Calculated properties

## single Al adatom at an A-type step on Al(111) with Ta in every other edge site
r2SCAN+rVV10 results
remark: this method missed its lab check on barriers; a lower route may have been missed; a lower site may have been missed; the adatom is metastable, as it's lower once it enters or rearranges the surface; probably depends on the cell's size; the added element's arrangement is assumed
barrier for descending the step by a hop, from its upper edge: 0.200 eV